compound; symmetry; method; γ_surf [J/m2]
LaTiN2(001) slab; Pmmn; r2SCAN meta-GGA; 1.20